initially bare Pd(111), after adsorbing 15.3 F per nm², removal of one surface atom as PdF2(g), 0.79 nm² cell | r2SCAN+rVV10 (remark: not checked against measurements; a rebuilt layer, which a real surface needn't reach; an upper bound; its electronic state is in doubt; r2SCAN+rVV10's magnetism here may be an artefact) | removal energy (at the easiest site found, with any ligands taken from the surface) 3.65 eV
H_i close to the Ge(001)–SiO$_2$ boundary, 1.0 Å into the amorphous SiO2 from interface 2, bonded to 1 O at charge +1, bonded to 1 O at charge -1 | HSE06 hybrid DFT (remark: one site in one model; the H stays a proton, with its electrons on the stack's own atoms; this method missed its lab check) | transition level above valence band of Ge (+1/0) 0.43 eV | transition level below conduction band of Ge (+1/0) 0.23 eV | transition level above valence band of amorphous SiO2 (+1/0) 4.17 eV | transition level below conduction band of amorphous SiO2 (+1/0) 3.30 eV
ordered Hf$_{0.5}$Zr$_{0.5}$O$_2$ [Pc], C$_{O}$-H$_{i}$, on the O site with 1 Hf + 2 Zr neighbours at a mean 2.11 Å, net spin 0 μB at charge +1 and 1 μB at charge 0 | HSE06 hybrid DFT (remark: a lower electronic state was found; one charge is never the lowest (negative U); from an extrapolated curve; such values missed their lab check) | relaxation energy (charge 0, from the geometry of charge +1) 3.21 eV
MFM capacitor at V = 0 (film: Pca21 Hf$_{0.5}$Zr$_{0.5}$O$_2$ (001), both electrodes: Mo (110)), 8 cation planes thick, ordered alloy, bcc Mo strained to fit the film, single domain, polarization counted from cubic fluorite, with Sn in place of all the outermost cations at its top interface, polarized away from the top interface, at the interface that the polarization points toward | r2SCAN+rVV10 (remark: not checked against measurements; an interface reacted; the film reconstructed here) | areal density of contacts from the film's Zr to the electrode's Mo 13.9 per nm² | shortest length of contacts from the film's Zr to the electrode's Mo 2.81 Å | mean length of contacts from the film's Zr to the electrode's Mo 3.21 Å